Computed values

amorphous SnO2 / DFT-r2SCAN (remark: a learned potential made the glass; not checked against measurements) / P(CN = 2) for O 14 % / P(CN = 3) for O 83 % / P(CN = 4) for O 3 %
a-InGaZnO_x (In:Ga:Zn = 1:3:6) / DFT-r2SCAN (remark: a learned potential made the glass) / P(CN = 2) for O 0 % / P(CN = 3) for O 45 % / P(CN = 4) for O 54 % / P(CN = 5) for O 0 %
amorphous In-Ga-Zn oxide (In:Ga:Zn = 1:3:2) / DFT-r2SCAN (remark: a learned potential made the glass) / P(CN = 2) for O 1 % / P(CN = 3) for O 68 % / P(CN = 4) for O 31 % / P(CN = 5) for O 0 %